DFT results

Task: estimate the r2SCAN+rVV10 result for Y5Ru2Rh2 [I4/mmm].
Answer: E_f -0.57 eV per atom

Task: estimate the r²SCAN result for Ca3ZnO4 [P3121].
Answer: volumetric mass density 3.92 g/cc, decomposition energy (negative if stable) 32 meV per atom and atomization energy per atom 5.18 eV per atom

Task: estimate the r²SCAN result for K₂SrNi₄Ge₄ [#139].
Answer: E_f -0.32 eV per atom

Q: What does HSE give for BaNb₈O₁₄ [#55]?
A: The magnetic moment is 0.00 μB/atom.

Q: What does r²SCAN give for Ti₂Ni₂Pt [#139]?
A: The E_f is -0.65 eV per atom.

Task: estimate the PBE0 result for Bi₂Mg₅NiO₉ [#39].
Answer: highest magnetic moment on any atom 1.67 μB, μ_0M 0.00 T and lowest energy among non-FM spin configurations, referenced to FM -71 meV per magnetic atom

Q: What does r²SCAN give for K₂BeSiS₄ [#13]?
A: The atomic volume is 25.3 Å³/atom.

Task: estimate the r2SCAN+rVV10 result for RbNa₂Al₄Ti₆N₁₃ [#164].
Answer: E_f -1.51 eV per atom

Q: What does r²SCAN give for Pb2Al6SnSi6O24 [P-3] (remark: without LO-TO splitting)?
A: The highest-frequency Γ mode without LO–TO splitting is 1168 1/cm.

Q: What does r²SCAN give for VNiB [#62]?
A: The atomic volume is 9.4 Å³/atom.

Q: What does r²SCAN give for the (001) surface of KPdNb3O9 [Pnc2] (remark: may be polar)?
A: The surface formation energy is 0.77 J/m².

Task: estimate the r²SCAN result for HfCoGa₅ [#123].
Answer: magnetic moment 0.00 μB/atom